First-principles data

Crystal & Symmetry & Theory & Remark & Calculated E_g [eV] \\
\hline
Ba2 Fe1 O6 U1 & Fm-3m, #225 & hybrid DFT (HSE06) & - & 2.79 \\
Dy3 F1 O10 Si3 & P21/c, #14 & hybrid DFT (HSE06) & 4f levels left out & 7.00 \\
F12 K2 Rb1 Rh3 & R-3m, #166 & hybrid DFT (HSE06) & - & 3.33 \\
HfPd5Zn4 & P4/mmm & DFT (r2SCAN) & - & 0.00 \\
Au4 La1 Mg2 Y1 & R-3m, #166 & DFT (r2SCAN) & - & 0.00 \\
Ni1 O20 P4 Ti4 & P21/c, #14 & hybrid DFT (HSE06) & - & 2.48 \\
Ca2 F9 Hg1 Rb3 & P-3m1, #164 & hybrid DFT (HSE06) & - & 5.70 \\
KPuTiO5 & C2/c & hybrid DFT (HSE06) & - & 2.51 \\
Cr3 Ga1 Mn2 S8 & R-3m, #166 & hybrid DFT (HSE06) & - & 1.80 \\
Hg1 Mg2 S4 Zn1 & I-42m, #121 & GW (G0W0@r2SCAN) & - & 3.30 \\
Ge2 La4 Sn5 & P2/m, #10 & hybrid DFT (HSE06) & - & 0.00 \\
Sc2ZrPt & Cmcm & DFT (r2SCAN) & - & 0.00 \\